First-principles data

Compound & Space group & Functional & Remark & Result & experiment \\
\hline
Cs5AgO2Se & P4/mmm & r2SCAN+rVV10 & - & theoretical E$_g$ (direct) 1.39 eV & - \\
C$_{13}$H$_{13}$FO$_4$ & P2$_1$, no. 4 & hybrid DFT (HSE06) & - & theoretical E$_g$ (direct) 5.63 eV; theoretical energy gap including spin-orbit interaction 5.62 eV & - \\
RbAg$_2$VBr$_8$ & P-1, no. 2 & hybrid DFT (HSE06) & - & theoretical E$_g$ (direct) 0.68 eV & - \\
ZnGeN$_2$ (zinc germanium dinitride) & P2$_1$/c, no. 14 & hybrid DFT (HSE06) & - & theoretical E$_g$ (direct) 3.03 eV; theoretical energy gap including spin-orbit interaction 3.03 eV & ZnGeN2 (Pna21): band gap = 3.2 eV, band gap = 3.3 eV (approximate value) \\
Ca$_2$DyUO$_6$ & R3, no. 146 & hybrid DFT (HSE06) & 4f levels left out & theoretical E$_g$ (direct) 4.05 eV & - \\
RbMnUSe$_3$ & Cmcm, no. 63 & hybrid DFT (HSE06) & - & theoretical E$_g$ (direct) 0.67 eV & - \\
C5H6N4O & P21/c & hybrid DFT (HSE06) & - & theoretical E$_g$ (direct) 3.58 eV; theoretical energy gap including spin-orbit interaction 3.51 eV & - \\
Rb$_6$AgF$_{12}$ & R-3, no. 148 & DFT (r2SCAN) & - & theoretical E$_g$ (direct) 0.51 eV & - \\
Pr$_2$SnI$_2$ & P-3m1, no. 164 & hybrid DFT (HSE06) & 4f levels left out & theoretical E$_g$ (direct) 0.57 eV & - \\
Ba$_2$Ir$_3$SbO$_{12}$ & C2, no. 5 & hybrid DFT (HSE06) & - & theoretical E$_g$ (direct) 1.37 eV & - \\
K$_2$TlLaO$_4$ & P2/m, no. 10 & DFT (r2SCAN) & - & theoretical E$_g$ (direct) 1.74 eV; theoretical energy gap including spin-orbit interaction 1.42 eV & - \\
C$_9$H$_{10}$ClNO & P-1, no. 2 & r2SCAN+rVV10 & - & theoretical E$_g$ (direct) 2.15 eV & - \\